compound  space group  theory  formation energy per atom [eV/atom]
rhombohedral yttrium gold antimonide YAu₂Sb  R3m  r²SCAN  -0.69